Computed values

## Pb2CdS2Se in No. 44
r²SCAN results
formation energy: -0.68 eV atom⁻¹

## ZrTi2Pt2NiGe3 in No. 1, P1 site ordering, fraction of unlike pairs = 56%
PET-OMat-S+D3(BJ) (machine-learned potential) results
formation energy: -0.82 eV atom⁻¹

## HfSnSi2O8 in No. 119
PBEsol results
formation energy: -2.76 eV atom⁻¹

## Pt5PbP in P4/mmm
WC results
remark: doubtful: it includes the strain energy of another functional's geometry
formation energy: -0.25 eV atom⁻¹

## LaC2 in No. 12
r²SCAN results
formation energy: -0.39 eV atom⁻¹
experiment: LaC2 (I4/mmm): formation enthalpy -17 kcal/mol, or -0.246 eV/atom (298 K)

## Ti3Co3Al2 in No. 155
LDA results
remark: doubtful: it includes the strain energy of another functional's geometry
formation energy: -0.44 eV atom⁻¹

## Ca3SeO6 in No. 148
PBEsol results
formation energy: -2.28 eV atom⁻¹

## Cu4STe3 in P4mm
rev-vdW-DF2 results
formation energy: -0.09 eV atom⁻¹

## RuSi in No. 194
PET-OMat-S (machine-learned potential) results
formation energy: -0.39 eV atom⁻¹
experiment: RuSi (phase not stated): formation enthalpy -84.5 kJ/mol (298 K)

## MnCo2Fe8 in No. 12
MACE-MPA-0 (machine-learned potential) results
formation energy: 0.00 eV atom⁻¹

## C24H15BiF6O8S8 in No. 2
PBEsol+D3(BJ) results
remark: doubtful: it includes the strain energy of another functional's geometry
formation energy: -0.44 eV atom⁻¹

## NiIrPt4Al8 in No. 10
r²SCAN results
formation energy: -1.01 eV atom⁻¹

## Co5CuAg6 in No. 65
SevenNet-0 (machine-learned potential) results
formation energy: 0.41 eV atom⁻¹

## Y4HfPt5 in No. 123
MACE-MPA-0 (machine-learned potential) results
formation energy: -1.15 eV atom⁻¹

## Ti9Mn3CN2 in P-3m1
MACE-MPA-0 (machine-learned potential) results
formation energy: -0.65 eV atom⁻¹

## Ag4In3Sn2Sb in P3m1
MS0 results
remark: doubtful: it includes the strain energy of another functional's geometry
formation energy: -0.04 eV atom⁻¹

## Li2Sn2Se3 in C2/m
PET-MAD-S 1.6 (machine-learned potential) results
formation energy: -0.83 eV atom⁻¹

## CaIn2O4 in I4/mmm
SCAN results
remark: doubtful: it includes the strain energy of another functional's geometry
formation energy: -2.08 eV atom⁻¹

## LuSc3O6 in No. 148
r²SCAN results
formation energy: -3.78 eV atom⁻¹

## Cs2BaCdAs2 in No. 107
MS1 results
remark: doubtful: it includes the strain energy of another functional's geometry
formation energy: -0.61 eV atom⁻¹

## ZrTiFe2Ir2Al2 in No. 115
HSE06 results
remark: doubtful: it includes the strain energy of another functional's geometry
formation energy: -0.73 eV atom⁻¹

## KCu2PO4 in No. 121
RPA@r2SCAN results
formation energy: -1.68 eV atom⁻¹

## ordered Mg0.2Cd0.8Te in No. 160
vdW-DF-C09 results
remark: doubtful: it includes the strain energy of another functional's geometry
formation energy: -0.39 eV atom⁻¹

## CaZnCdTeO6 in No. 146
r²SCAN results
formation energy: -1.79 eV atom⁻¹

## KIBr6 in P-1
PBEsol results
formation energy: -0.70 eV atom⁻¹

## W2VTaS8 in No. 44
rev-vdW-DF2 results
formation energy: -1.04 eV atom⁻¹

## ZrNb3MoN5 in Imm2
PBEsol results
formation energy: -1.20 eV atom⁻¹

## LaBi in No. 221
RPA@r2SCAN results
formation energy: -0.87 eV atom⁻¹
experiment: LaBi (NaCl type, Fm-3m): formation enthalpy -53 kcal/mol, or -1.15 eV/atom

## As2SO2 in P1, P1 order with 56% unlike pairs
SCAN results
remark: doubtful: it includes the strain energy of another functional's geometry
formation energy: -0.90 eV atom⁻¹

## Pb2MgGeS4 in No. 25
r²SCAN results
formation energy: -0.73 eV atom⁻¹

## Ta3Ir2 in No. 123
PBEsol results
formation energy: -0.43 eV atom⁻¹

## HfAu8 in No. 139
HSE06 results
remark: doubtful: it includes the strain energy of another functional's geometry
formation energy: -0.16 eV atom⁻¹